Simulation summary

Ca3Pd2Zn9 [Immm] / r2SCAN / mass density 6.09 g cm⁻³ / formation energy ΔE_cp relative to the most competing phases 19 meV per atom / cohesive energy 2.38 eV atom⁻¹ / total DOS at the Fermi energy 0.40 per eV per atom
tetragonal Rh2MoO6 [P42/mnm, no. 136] / r2SCAN / mass density 6.85 g cm⁻³ / formation energy ΔE_cp relative to the most competing phases -13 meV per atom / cohesive energy 5.16 eV atom⁻¹ / total DOS at the Fermi energy 0.27 per eV per atom
hexagonal MnFeAs [P-62m, no. 189] / r2SCAN / mass density 7.27 g cm⁻³ / formation energy ΔE_cp relative to the most competing phases 89 meV per atom / cohesive energy 3.79 eV atom⁻¹ / total DOS at the Fermi energy 0.40 per eV per atom
CsNa2Be6(BO3)5 [C2] / r2SCAN / mass density 2.70 g cm⁻³ / formation energy ΔE_cp relative to the most competing phases 7 meV per atom / cohesive energy 6.13 eV atom⁻¹
orthorhombic Pb2PtO6 [Pnnm, no. 58] / r2SCAN / mass density 10.10 g cm⁻³ / formation energy ΔE_cp relative to the most competing phases 36 meV per atom / cohesive energy 4.01 eV atom⁻¹
tetragonal Ga2SiTe [I-42d, no. 122] / r2SCAN / mass density 4.75 g cm⁻³ / formation energy ΔE_cp relative to the most competing phases 24 meV per atom / cohesive energy 3.35 eV atom⁻¹
tetragonal Na2HgO2 [I4/mmm, no. 139] / r2SCAN / mass density 6.06 g cm⁻³ / formation energy ΔE_cp relative to the most competing phases -143 meV per atom / cohesive energy 2.87 eV atom⁻¹
tetragonal NdBiTe [P4/nmm, no. 129] / r2SCAN / mass density 8.37 g cm⁻³ / formation energy ΔE_cp relative to the most competing phases -60 meV per atom / total DOS at the Fermi energy 0.14 per eV per atom